Calculated properties

gaseous 2-C5F8, name: octafluoro-2-pentyne by binary-encounter-Bethe (BEB) theory on Hartree-Fock orbitals with an ωB97M-V threshold (remark: not checked against measurements) → electron-impact ionization rate constant (Maxwellian EEDF, T$_e$ = 2 eV) 5.3e-17 m³/s, electron-impact ionization rate constant (Maxwellian EEDF, T$_e$ = 3 eV) 6.4e-16 m³/s, electron-impact ionization rate constant (Maxwellian EEDF, T$_e$ = 5 eV) 6.4e-15 m³/s, electron-impact ionization rate constant (Maxwellian EEDF, T$_e$ = 10 eV) 5.1e-14 m³/s
gaseous Ti(OH)3, name: trihydroxotitanium by binary-encounter-Bethe (BEB) theory on Hartree-Fock orbitals with an ωB97M-V threshold (remark: not checked against measurements; Hartree-Fock's electronic state may differ from DFT's) → electron-impact ionization rate constant (Maxwellian EEDF, T$_e$ = 2 eV) 1.8e-16 m³/s, electron-impact ionization rate constant (Maxwellian EEDF, T$_e$ = 3 eV) 1.3e-15 m³/s, electron-impact ionization rate constant (Maxwellian EEDF, T$_e$ = 5 eV) 9e-15 m³/s, electron-impact ionization rate constant (Maxwellian EEDF, T$_e$ = 10 eV) 5.1e-14 m³/s
gaseous Mo(NtBu)H2, name: (tert-butylimido)dihydridomolybdenum by binary-encounter-Bethe (BEB) theory on Hartree-Fock orbitals with an ωB97M-V threshold (remark: not checked against measurements; Hartree-Fock's electronic state may differ from DFT's) → electron-impact ionization rate constant (Maxwellian EEDF, T$_e$ = 2 eV) 4.9e-16 m³/s, electron-impact ionization rate constant (Maxwellian EEDF, T$_e$ = 3 eV) 3.7e-15 m³/s, electron-impact ionization rate constant (Maxwellian EEDF, T$_e$ = 5 eV) 2.3e-14 m³/s, electron-impact ionization rate constant (Maxwellian EEDF, T$_e$ = 10 eV) 1.2e-13 m³/s
gaseous BiO, name: bismuth monoxide by binary-encounter-Bethe (BEB) theory on Hartree-Fock orbitals with an ωB97M-V threshold (remark: not checked against measurements) → electron-impact ionization rate constant (Maxwellian EEDF, T$_e$ = 2 eV) 4.9e-16 m³/s, electron-impact ionization rate constant (Maxwellian EEDF, T$_e$ = 3 eV) 2.8e-15 m³/s, electron-impact ionization rate constant (Maxwellian EEDF, T$_e$ = 5 eV) 1.3e-14 m³/s, electron-impact ionization rate constant (Maxwellian EEDF, T$_e$ = 10 eV) 5.2e-14 m³/s
gaseous NiI2, name: nickel diiodide by binary-encounter-Bethe (BEB) theory on Hartree-Fock orbitals with an ωB97M-V threshold (remark: not checked against measurements; Hartree-Fock's electronic state may differ from DFT's) → electron-impact ionization rate constant (Maxwellian EEDF, T$_e$ = 2 eV) 6.6e-16 m³/s, electron-impact ionization rate constant (Maxwellian EEDF, T$_e$ = 3 eV) 4.9e-15 m³/s, electron-impact ionization rate constant (Maxwellian EEDF, T$_e$ = 5 eV) 2.7e-14 m³/s, electron-impact ionization rate constant (Maxwellian EEDF, T$_e$ = 10 eV) 1.2e-13 m³/s
gaseous Ru(allyl)(CO), name: (allyl)(carbonyl)ruthenium by binary-encounter-Bethe (BEB) theory on Hartree-Fock orbitals with an ωB97M-V threshold (remark: not checked against measurements; Hartree-Fock's electronic state may differ from DFT's) → electron-impact ionization rate constant (Maxwellian EEDF, T$_e$ = 2 eV) 7e-16 m³/s, electron-impact ionization rate constant (Maxwellian EEDF, T$_e$ = 3 eV) 4.5e-15 m³/s, electron-impact ionization rate constant (Maxwellian EEDF, T$_e$ = 5 eV) 2.4e-14 m³/s, electron-impact ionization rate constant (Maxwellian EEDF, T$_e$ = 10 eV) 1.1e-13 m³/s
gaseous NbCl, name: niobium monochloride by binary-encounter-Bethe (BEB) theory on Hartree-Fock orbitals with an ωB97M-V threshold (remark: not checked against measurements; Hartree-Fock's electronic state may differ from DFT's) → electron-impact ionization rate constant (Maxwellian EEDF, T$_e$ = 2 eV) 8.5e-16 m³/s, electron-impact ionization rate constant (Maxwellian EEDF, T$_e$ = 3 eV) 4.6e-15 m³/s, electron-impact ionization rate constant (Maxwellian EEDF, T$_e$ = 5 eV) 2.2e-14 m³/s, electron-impact ionization rate constant (Maxwellian EEDF, T$_e$ = 10 eV) 8.5e-14 m³/s
gaseous CuFCl, name: chlorofluorocopper by binary-encounter-Bethe (BEB) theory on Hartree-Fock orbitals with an ωB97M-V threshold (remark: not checked against measurements; Hartree-Fock's electronic state may differ from DFT's) → electron-impact ionization rate constant (Maxwellian EEDF, T$_e$ = 2 eV) 9e-17 m³/s, electron-impact ionization rate constant (Maxwellian EEDF, T$_e$ = 3 eV) 9.2e-16 m³/s, electron-impact ionization rate constant (Maxwellian EEDF, T$_e$ = 5 eV) 7e-15 m³/s, electron-impact ionization rate constant (Maxwellian EEDF, T$_e$ = 10 eV) 4.1e-14 m³/s
gaseous AlMe2(CH2tBu), name: dimethyl(neopentyl)aluminium by binary-encounter-Bethe (BEB) theory on Hartree-Fock orbitals with an ωB97M-V threshold (remark: not checked against measurements) → electron-impact ionization rate constant (Maxwellian EEDF, T$_e$ = 2 eV) 4.5e-16 m³/s, electron-impact ionization rate constant (Maxwellian EEDF, T$_e$ = 3 eV) 3.9e-15 m³/s, electron-impact ionization rate constant (Maxwellian EEDF, T$_e$ = 5 eV) 2.7e-14 m³/s, electron-impact ionization rate constant (Maxwellian EEDF, T$_e$ = 10 eV) 1.5e-13 m³/s
gaseous GeEtCl2, name: dichloro(ethyl)germanium by binary-encounter-Bethe (BEB) theory on Hartree-Fock orbitals with an ωB97M-V threshold (remark: not checked against measurements) → electron-impact ionization rate constant (Maxwellian EEDF, T$_e$ = 2 eV) 3.4e-16 m³/s, electron-impact ionization rate constant (Maxwellian EEDF, T$_e$ = 3 eV) 2.8e-15 m³/s, electron-impact ionization rate constant (Maxwellian EEDF, T$_e$ = 5 eV) 1.9e-14 m³/s, electron-impact ionization rate constant (Maxwellian EEDF, T$_e$ = 10 eV) 1e-13 m³/s
gaseous HfF2Cl2, name: dichlorodifluorohafnium by binary-encounter-Bethe (BEB) theory on Hartree-Fock orbitals with an ωB97M-V threshold (remark: not checked against measurements; Hartree-Fock's electronic state may differ from DFT's) → electron-impact ionization rate constant (Maxwellian EEDF, T$_e$ = 2 eV) 8.4e-17 m³/s, electron-impact ionization rate constant (Maxwellian EEDF, T$_e$ = 3 eV) 1.1e-15 m³/s, electron-impact ionization rate constant (Maxwellian EEDF, T$_e$ = 5 eV) 9.4e-15 m³/s, electron-impact ionization rate constant (Maxwellian EEDF, T$_e$ = 10 eV) 6e-14 m³/s
gaseous Ir(Me-amd)(CO), name: carbonyl(N,N'-dimethylacetamidinato)iridium by binary-encounter-Bethe (BEB) theory on Hartree-Fock orbitals with an ωB97M-V threshold (remark: not checked against measurements; Hartree-Fock's electronic state may differ from DFT's) → electron-impact ionization rate constant (Maxwellian EEDF, T$_e$ = 2 eV) 1.3e-15 m³/s, electron-impact ionization rate constant (Maxwellian EEDF, T$_e$ = 3 eV) 7.1e-15 m³/s, electron-impact ionization rate constant (Maxwellian EEDF, T$_e$ = 5 eV) 3.6e-14 m³/s, electron-impact ionization rate constant (Maxwellian EEDF, T$_e$ = 10 eV) 1.7e-13 m³/s